Calculated properties

Hf3VN4 in Pmmm by PBEsol+DMFT => maximum long-time d-shell magnetic moment in the paramagnetic phase 2.074 Bohr magnetons, maximum short-time (τ = 0) d-shell moment 2.483 Bohr magnetons